DFT results

DD-r2SCAN predicts that an interstitial rhodium atom in monoclinic hafnium oxide (net magnetization 1 μB (q = +4), 0 μB (q = +3)) (remark: an unsure charge correction; the host also self-traps holes; such barriers missed their lab check, and real ones can be far lower) has a classical capture barrier from the configuration-coordinate curves (hole capture at charge +3) of 0.02 eV and a Marcus capture barrier (hole capture at charge +3) of 0.02 eV.
DD-r2SCAN gives the oxygen vacancy in HfZrO4 (HZO) (Pc, #7) (O site, 2 Hf + 1 Zr neighbours at a mean 2.11 Å, net moment 0 μB at charge +2 and 1 μB at charge +1) (remark: the host also self-traps holes; such barriers missed their lab check, and real ones can be far lower) a classical capture barrier from the configuration-coordinate curves (hole capture at charge +1) of 2.15 eV and a Marcus capture barrier (hole capture at charge +1) of 1.73 eV.
r²SCAN gives interstitial N in β-Ga2O3 (C2/m) (net spin 1 μB at charge +2 and 2 μB at charge +1, in a metastable form at charge +2) (remark: the host also self-traps holes; such barriers missed their lab check, and real ones can be far lower) a classical capture barrier from the configuration-coordinate curves (hole capture at charge +1) of 0.12 eV.
HISS gives a substitutional antimony impurity adjacent to an interstitial chlorine atom in Si (silicon) (total spin moment of 1 μB in the +1 charge state and 0 μB in the 0 charge state, with a metastable structure in the 0 charge state) (remark: one charge is never the lowest (negative U); the pair isn't bound at some charges; one vibration describes it poorly; from an extrapolated curve; such barriers missed their lab check, and real ones can be far lower) a classical capture barrier from the configuration-coordinate curves (electron capture at charge +1) of 0.10 eV.
DD-r2SCAN predicts that an osmium dopant on a silicon site in 4H-silicon carbide (at a cubic (k) Si lattice site, total spin moment 2 μB in the +2 charge state and 1 μB in the +1 charge state) (remark: such barriers missed their lab check, and real ones can be far lower) has a classical capture barrier from the configuration-coordinate curves (hole capture at charge +1) of 0.06 eV and a Marcus capture barrier (hole capture at charge +1) of 0.06 eV.
DD-r2SCAN predicts that an interstitial ruthenium atom in alpha-alumina (R-3c, #167) (total spin moment of 1 μB in the +3 charge state and 0 μB in the +2 charge state, with a metastable structure in the +3 charge state) (remark: from an extrapolated curve; such barriers missed their lab check, and real ones can be far lower) has a classical capture barrier from the configuration-coordinate curves (hole capture at charge +2) of 0.59 eV.
r²SCAN gives an interstitial iron atom in β-silicon nitride (P6_3/m, #176) (total spin moment of 3 μB in the -1 charge state and 2 μB in the -2 charge state, with a metastable structure in the -1 charge state) (remark: a lower electronic state was found; such barriers missed their lab check, and real ones can be far lower) a classical capture barrier from the configuration-coordinate curves (electron capture at charge -1) of 0.03 eV, a Marcus capture barrier (electron capture at charge -1) of 0.01 eV and a Marcus capture barrier (hole capture at charge -2) of 0.69 eV.
HSE predicts that a manganese dopant on a lanthanum site in A-type lanthanum oxide (total spin moment of 3 μB in the +1 charge state and 4 μB in the 0 charge state, with a metastable structure in the 0 charge state) (remark: one charge is never the lowest (negative U); from an extrapolated curve; such barriers missed their lab check, and real ones can be far lower) has a classical capture barrier from the configuration-coordinate curves (electron capture at charge +1) of 0.59 eV.
HSE predicts that a germanium dopant on a nitrogen site in AlN (aluminum nitride) (net magnetization 3 μB (q = +2), 2 μB (q = +1)) (remark: such barriers missed their lab check, and real ones can be far lower) has a classical capture barrier from the configuration-coordinate curves (hole capture at charge +1) of 0.44 eV and a Marcus capture barrier (hole capture at charge +1) of 0.36 eV.
r²SCAN gives an interstitial boron atom in zinc-blende SiGe (ordered alloy, total magnetic moment 0 μB for q = +1 and 1 μB for q = 0, metastable configuration for q = +1) (remark: one charge is never the lowest (negative U); from an extrapolated curve; such barriers missed their lab check, and real ones can be far lower) a classical capture barrier from the configuration-coordinate curves (hole capture at charge 0) of 0.03 eV.
DD-r2SCAN gives a zinc antisite on the indium site in InGaZnO4 (IGZO) (P2/m, #10) (cation-ordered structure, In site coordinated by 6 O, average distance 2.19 Å, total magnetic moment 1 μB for q = 0 and 0 μB for q = -1, metastable configuration for q = -1) (remark: the carrier changes its orbital on the way; such barriers missed their lab check, and real ones can be far lower) a classical capture barrier from the configuration-coordinate curves (electron capture at charge 0) of 0.58 eV, a Marcus capture barrier (electron capture at charge 0) of 1.00 eV and a Marcus capture barrier (hole capture at charge -1) of 0.00 eV.
DD-r2SCAN predicts that a substitutional nitrogen impurity in Ge (germanium) (net magnetization 0 μB (q = +1), 1 μB (q = 0)) (remark: from an extrapolated curve; such barriers missed their lab check, and real ones can be far lower) has a classical capture barrier from the configuration-coordinate curves (electron capture at charge +1) of 2.27 eV.